Computed values

* BiPd2Te2 in P63/mmc: r²SCAN+rVV10 E_exfol 37.6 meV/Å², E_exf per atom 114 meV/atom, single-layer electronic density of states at the Fermi energy 0.49 per eV per atom, monolayer work function 5.07 eV, monolayer thickness between outermost atomic centers 5.25 Å
* BaNiIn in P21/m: r²SCAN+rVV10 E_exfol 34.5 meV/Å², E_exf per atom 124 meV/atom, single-layer electronic density of states at the Fermi energy 0.73 per eV per atom, monolayer work function 2.19 eV, monolayer thickness between outermost atomic centers 5.00 Å
* SrAsSe2F in P4/nmm: r²SCAN+rVV10 E_exfol 30.7 meV/Å², E_exf per atom 48 meV/atom, ionization potential (IP) of the isolated layer 5.69 eV, monolayer EA 5.41 eV, monolayer thickness between outermost atomic centers 11.23 Å
* hafnium titanium telluride Hf2TiTe6 in C2/m: r²SCAN+rVV10 E_exfol 18.2 meV/Å², E_exf per atom 80 meV/atom, exfoliation energy relative to a lower-energy bulk stacking 20.9 meV/Å², single-layer electronic density of states at the Fermi energy 0.29 per eV per atom, valence–conduction band overlap in the monolayer 0.31 eV
* CaMnCl4 in P2/m: r²SCAN+U+rVV10 E_exfol 10.7 meV/Å², E_exf per atom 46 meV/atom, exfoliation energy relative to a lower-energy bulk stacking 11.3 meV/Å², ionization potential (IP) of the isolated layer 7.51 eV
* Si2Te in Cmcm: r²SCAN+rVV10 E_exfol 20.0 meV/Å², E_exf per atom 51 meV/atom, monolayer work function 4.15 eV, monolayer thickness between outermost atomic centers 7.26 Å, repeat distance per layer in the bulk 10.21 Å
* HfSeS in P3m1: r²SCAN+rVV10 E_exfol 18.3 meV/Å², E_exf per atom 72 meV/atom, vacuum level difference between the two sides of the monolayer 0.06 eV
* Sc2PTe2 in R-3m: r²SCAN+rVV10 E_exfol 21.8 meV/Å², E_exf per atom 55 meV/atom, single-layer electronic density of states at the Fermi energy 0.44 per eV per atom, monolayer work function 5.69 eV, monolayer thickness between outermost atomic centers 6.89 Å
* SiAs2Te4 in R-3m: r²SCAN+rVV10 E_exfol 22.7 meV/Å², E_exf per atom 46 meV/atom, ionization potential (IP) of the isolated layer 4.48 eV
* intermetallic Ca2IrAl in R3m: r²SCAN+rVV10 E_exfol 41.3 meV/Å², E_exf per atom 158 meV/atom, single-layer electronic density of states at the Fermi energy 0.57 per eV per atom, monolayer work function 2.84 eV, monolayer thickness between outermost atomic centers 3.74 Å
* manganese chromium sulfide MnCrS4 in C2/m: r²SCAN+rVV10 E_exfol 25.4 meV/Å², E_exf per atom 84 meV/atom, exfoliation energy relative to a lower-energy bulk stacking 25.8 meV/Å², single-layer electronic density of states at the Fermi energy 0.38 per eV per atom, monolayer work function 6.36 eV
* LaAgP2Se6 in P-31c: r²SCAN+rVV10 E_exfol 14.7 meV/Å², E_exf per atom 58 meV/atom, exfoliation energy relative to a lower-energy bulk stacking 15.6 meV/Å², ionization potential (IP) of the isolated layer 6.01 eV
* ThBrCl3 in Cmcm: r²SCAN+rVV10 E_exfol 11.6 meV/Å², E_exf per atom 55 meV/atom, ionization potential (IP) of the isolated layer 7.90 eV
* Pa2CCl2 in R-3m: r²SCAN+rVV10 E_exfol 18.1 meV/Å², E_exf per atom 41 meV/atom, single-layer electronic density of states at the Fermi energy 0.41 per eV per atom, monolayer work function 4.23 eV, monolayer thickness between outermost atomic centers 6.57 Å
* ordered Hf0.5Ti0.5Se2 in P2/m: r²SCAN+rVV10 E_exfol 20.2 meV/Å², E_exf per atom 78 meV/atom, ionization potential (IP) of the isolated layer 5.58 eV, monolayer EA 5.41 eV
* Cd(NH2)I in Pmma: r²SCAN+rVV10 E_exfol 17.4 meV/Å², E_exf per atom 53 meV/atom, ionization potential (IP) of the isolated layer 5.81 eV, monolayer EA 2.66 eV
* tantalum molybdenum sulfide TaMo4S10 in P1: r²SCAN+rVV10 E_exfol 26.1 meV/Å², E_exf per atom 78 meV/atom, single-layer electronic density of states at the Fermi energy 0.30 per eV per atom, monolayer work function 6.06 eV, monolayer thickness between outermost atomic centers 3.10 Å
* sodium gold bromide NaAuBr4 in P21/c: r²SCAN+rVV10 E_exfol 14.5 meV/Å², E_exf per atom 71 meV/atom, ionization potential (IP) of the isolated layer 7.23 eV
* Ge4SeS3 in P-1: r²SCAN+rVV10 E_exfol 29.6 meV/Å², E_exf per atom 121 meV/atom, ionization potential (IP) of the isolated layer 5.30 eV, monolayer EA 3.37 eV
* SnGe6Se8 in R-3: r²SCAN+rVV10 E_exfol 18.1 meV/Å², E_exf per atom 88 meV/atom, ionization potential (IP) of the isolated layer 5.64 eV
* Ca2CuSi in R3m: r²SCAN+rVV10 E_exfol 56.7 meV/Å², E_exf per atom 204 meV/atom, single-layer electronic density of states at the Fermi energy 0.65 per eV per atom, vacuum level difference between the two sides of the monolayer 0.08 eV, net magnetic moment of the monolayer 0.43 μB per formula unit
* PaHSeCl in R3m: r²SCAN+rVV10 E_exfol 17.7 meV/Å², E_exf per atom 58 meV/atom, single-layer electronic density of states at the Fermi energy 0.44 per eV per atom, vacuum level difference between the two sides of the monolayer 1.07 eV
* Sn3SbSe6 in P21/m: r²SCAN+rVV10 E_exfol 29.8 meV/Å², E_exf per atom 92 meV/atom, single-layer electronic density of states at the Fermi energy 0.30 per eV per atom, valence–conduction band overlap in the monolayer 0.49 eV, monolayer work function 4.58 eV
* ZrHTeCl in R3m: r²SCAN+rVV10 E_exfol 16.7 meV/Å², E_exf per atom 48 meV/atom, exfoliation energy relative to a lower-energy bulk stacking 17.1 meV/Å², vacuum level difference between the two sides of the monolayer 0.61 eV
* CuAsCl in R-3m: r²SCAN+rVV10 E_exfol 16.6 meV/Å², E_exf per atom 32 meV/atom, ionization potential (IP) of the isolated layer 6.16 eV, monolayer EA 5.48 eV, monolayer thickness between outermost atomic centers 7.76 Å
* RhIrCl6 in C2: r²SCAN+rVV10 E_exfol 14.6 meV/Å², E_exf per atom 57 meV/atom, ionization potential (IP) of the isolated layer 6.67 eV
* Ba2Ag in I4/mmm: r²SCAN+rVV10 E_exfol 50.2 meV/Å², E_exf per atom 281 meV/atom, single-layer electronic density of states at the Fermi energy 0.97 per eV per atom, monolayer work function 2.92 eV, net magnetic moment of the monolayer 1.05 μB per formula unit
* lead zirconium oxide PbZrO3 in R-3: r²SCAN+rVV10 E_exfol 20.0 meV/Å², E_exf per atom 54 meV/atom, ionization potential (IP) of the isolated layer 5.35 eV
* chromium telluride CrTe5 in P2/m: r²SCAN+rVV10 E_exfol 23.4 meV/Å², E_exf per atom 116 meV/atom, exfoliation energy E_exf with the layer frozen at its bulk geometry 28.9 meV/Å², single-layer electronic density of states at the Fermi energy 0.38 per eV per atom, monolayer work function 5.27 eV
* niobium telluride NbTe2 in P63/mmc: r²SCAN+rVV10 E_exfol 22.3 meV/Å², E_exf per atom 88 meV/atom, ionization potential (IP) of the isolated layer 5.19 eV
* zinc tin fluoride ZnSn2F6 in C2/m: r²SCAN+rVV10 E_exfol 23.2 meV/Å², E_exf per atom 74 meV/atom, exfoliation energy E_exf with the layer frozen at its bulk geometry 32.9 meV/Å²
* Ca2ZnO2Br2 in I4/mmm: r²SCAN+rVV10 E_exfol 18.6 meV/Å², E_exf per atom 42 meV/atom, ionization potential (IP) of the isolated layer 4.78 eV, monolayer EA 2.17 eV